Simulation summary

According to HSE06, triclinic SnZr4Ca4Ge7O28 [P1] has a computed band gap of 5.62 eV. According to r2SCAN, tetragonal RuBaB [P4/nmm] (remark: the magnetic order is undecided) has a net spin moment of 0.25 μ_B/atom. According to HSE06, orthorhombic In2NiO4 [Imma] has a computed Eg (direct) of 1.99 eV, a theoretical density of 6.74 g/cm^3 and an E_hull (compound itself excluded from the hull) of 35 meV per atom. At the the study of adsorption in HSE06 (starting from r²SCAN's structures) level, the (010) face of monoclinic Mn2As3O6Br [P2/c] shows a HSE06 adsorption energy of CO of 0.00 eV.